DFT results

When Al(CH3CH(CH2)CH3)F2* → AlF2* + CH3CH(CH2)CH3* on IrAl(110) (mixed Al/Ir termination) is calculated with optB88-vdW//rev-vdW-DF2 (remark: this method puts whole depositions too far uphill), the reaction energy (each species adsorbed separately) is -0.02 eV. When the reaction Hf-O + CH3OH → Hf-OCH3 + H-O of one molecule with one Hf-O bond in glassy HfO2 (lowest obtained in a survey of bonds of the same type) is calculated with r2SCAN on r2SCAN+rVV10 geometries (remark: the same calculation in r2SCAN+rVV10 missed its lab check on reaction energies; a learned potential made the glass; the search is unsure in glasses with a metal; the attacked bond doesn't fully break), the reaction energy (from the free gas and the empty glass, negative if favourable) is 0.20 eV. When cleavage of hydrogen from surface-bound CH3CNC(CH2)CH2, with CH2C(CH2)NCCH2 and H both staying adsorbed, on θ-CuAl2(001) terminated by aluminum is calculated with r2SCAN+rVV10//rev-vdW-DF2 (remark: not checked against measurements; the surface itself rearranges), the reaction energy (each species adsorbed separately) is 0.21 eV. When the reaction MoCl2* + H* → MoCl* + HCl* on Si-terminated Mo5Si3(110) is calculated with optB88-vdW//rev-vdW-DF2 (remark: this method puts whole depositions too far uphill), the reaction energy (each species adsorbed separately) is 2.11 eV. We ran ωB97M-V//r2SCAN+rVV10 on the etch step (*Si)SiHF2 → *SiH + SiF2(g) (SiF2 leaving) on Si(111) whose top-layer Si atoms each carry one H (1.15 nm² slab cell) (remark: not checked against measurements) and found that its reaction energy (to the adsorbed products, before desorption) is 1.35 eV. When the reaction Rh(Me-amd)(CO)2* → Rh(CH3NC(CH3)NCH2)(CO)2* + H* on Al/Rh-terminated RhAl(110) (Me-amd: N,N'-dimethylacetamidinate) is calculated with RPBE//rev-vdW-DF2 (remark: this method puts whole depositions too far uphill), the reaction energy (each species adsorbed separately) is 0.00 eV. We ran RPBE//r2SCAN+rVV10 on the reaction Cl* + H* → HCl (ligand's removal by adsorbed hydrogen; following HCl → Cl* + H*) on clean (111) surface of Ir (in-plane supercell area 1.02 nm²) (remark: not checked against measurements) and found that its reaction energy (to the separated products) is 0.56 eV, its reaction energy (to the adsorbed products, before desorption) is 0.83 eV and its desorption energy of the gaseous product is -0.27 eV. When SiH3Cl* → SiH2Cl* + H* on Mo(111) is calculated with r2SCAN+rVV10//rev-vdW-DF2 (remark: not checked against measurements), the reaction energy (each species adsorbed separately) is -1.76 eV.